Calculated properties

At the level of a mean-field microkinetic model on r2SCAN+rVV10//rev-vdW-DF2 (worse than guessing on published processes), thermal ALD of Rh on Rh(211) from [RhCl(CO)2]2, then CH3OH (doses: 10 Pa for 2 s then 100 Pa for 10 s, with 5 s purges) (remark: this model missed its lab check; every site acts as a step edge in the model; the model has no sink for the precursor's carbon, so any that stays limits growth; the slab's lower magnetic state isn't used; unlimited, CVD-like growth from an endless supply of gas, with solid C favoured) shows a net Rh deposition per ALD cycle at 400 °C of 360 atoms/nm².